Computed values

hexagonal RbScTe2 (space group P6_3/mmc, hexagonal) / LDA / mean atomic volume: 31.7 Å³/atom
Ta3Mo5 (space group Imm2), at 8 GPa / MACE-MPA-0 (machine-learned potential) / mean atomic volume: 16.1 Å³/atom